DFT results

1. ferroelectric orthorhombic hafnium oxide, O-site vacancy neighboring C incorporated on the O sublattice, charge -1, spin 1/2, on the O site with 3 Hf at a mean 2.10 Å and the O site with 4 Hf at a mean 2.18 Å, about C1 symmetry, nucleus: Hf with 6 O at 2.09 to 2.21 Å, with the most spin: DFT-HSE06 (remark: hardly checked against measurements for such a metal; this charge is never the stable one; the electron may be partly the host's own; the orbital term is left out, and may be large; the isotropic part lacks core polarization) isotropic hyperfine coupling constant of ¹⁷⁷Hf 299 MHz, dipolar ¹⁷⁷Hf hyperfine coupling constant T (A∥ = a_iso + 2T) 16.3 MHz